Calculated properties

trigonal Mo6N (P-31m, no. 162) was studied in r2SCAN meta-GGA, where its formation energy equals 0.07 eV/atom.